Computed values

Q: What does r2SCAN+rVV10 give for the reaction H* + H* → H2(g) (recombinative desorption) at neighbouring atoms of two dimers in one row (Ge-H and Ge-H) on otherwise clean Si0.75Ge0.25(001)-(2×1) coherently strained to Si (−1.0% strain) (2.36 nm² supercell) (remark: this method missed its lab check on barriers; one random arrangement of the alloy)?
A: The activation barrier is 1.44 eV and the reverse barrier from the adsorbed products is 0.49 eV.